Computed values

- Ti5Ge2Si3 (P2/m), at 4.5 GPa: r2SCAN longest distance from Ge to its first shell of neighbours 2.828 Å, change in volume -3.006 %
- Y2CuGe6 (Amm2), uniaxial strain ε = -1% along [010]: r2SCAN longest distance from Ge to its first shell of neighbours 2.502 Å, mean transverse strain 0.241 %